According to HSE06, Ca2BiO2(AsO4) (space group No. 36) has an electronic dielectric constant of 3.39, a real part of the refractive index of 1.84, a birefringence Δn of 0.129, a sub-bandgap reflectance of 0.087 and an electronic part of the polarisability (αel) of 15.5 Å³ per formula unit.